Computed values

1. trigonal ordered Al0.5Ga0.5N [P3m1], substitutional Zn on the Ga site, 1-in-9 replacement: DFT (PBEsol) (remark: doubtful: the moment doesn't fit the electron count, so bands are partly filled on this k-mesh) total spin magnetic moment of the cell 0.832 μB, largest on-site spin moment 0.106 μB
2. trigonal ordered InP0.75As0.25 [P3m1], substitutional Si on the As site (site 1 of 2), 1-in-6 replacement: MACE-MPA-0 (machine-learned potential) substitutional energy 1.26 eV